DFT results

Crystal, Symmetry, System, Theory, Remark, Calculated smallest direct gap [eV], experiment
rhombohedral Li2TaNbO6, R-3, +3.38% shear strain between [11-20] and [1-100], HSE06@PBE, -, 4.782, -
perovskite potassium magnesium hydride, -, -0.75% biaxial strain in the (001) plane, HSEsol, -, 5.881, -
tetragonal SnGe5N8, I-4, -, TASK, -, 2.522, -
trigonal HgZnS2, P3m1, "+1% biaxial strain in the (10-10) plane, other dimensions held", HSE06@PBE, -, 1.368, -
zinc-blende AlP, F-43m, -, LDA, -, 3.207, "smallest direct gap 3.58 eV (zincblende, 300 K)"
rhombohedral ZnHgSTe, R3m, -, HSE06, -, 0.524, -
matlockite-type SrFBr, P4/nmm, -2% uniaxial strain along [110], HSE06, -, 6.312, -
trigonal MgZn7S6Se2, P3m1, -, HSE06@PBE, -, 2.640, -
trigonal WMoS3Se, P3m1, "+2.4% biaxial strain in the (0001) plane, other dimensions held", r2SCAN+D3(BJ), -, 1.380, -
rhombohedral In3Ga2P3As2, R3m, -, PBEsol, doubtful: the gap is so narrow that the bands may be crossed or inverted, 0.061, -
trigonal MgBe2N2, P-3m1, -, HSE06@PBE, -, 6.860, -
Mo4Se7S, -, sheet, HSE06@PBE, -, 2.050, -